PBEsol run on Zr2Fe2GeSb [I-42d], spins ferromagnetic finished: magnetic moment = 0.50 Bohr magnetons per atom